{"formula": "H₂O coadsorbed with EtCp on Ru(10-15) (EtCp preadsorbed at 1.8 nm⁻²)", "case": "1.69 nm² cell", "xc": "rev-vdW-DF2", "shortest O–Ru bond length between adsorbate and surface [Å]": 2.31, "longest O-H bond length in the adsorbate [Å]": 0.99}